First-principles data

zinc-blende GaAs (F-43m), N on As's site next to Zn on Ga's site, charge -1 by r2SCAN (remark: such values missed their lab check; one k-point can split like atoms by about 0.3 eV) -> initial-state chemical shift of the As 3d binding energy with respect to the defect-free host, averaged over 3 atoms located 3.2 Å from the center of the defect -0.53 eV, initial-state chemical shift of the As 3d binding energy with respect to the defect-free host, averaged over 5 atoms located 4.0 Å from the center of the defect -0.21 eV, initial-state chemical shift of the As 3d binding energy with respect to the defect-free host, averaged over 3 atoms located 4.7 Å from the center of the defect -0.20 eV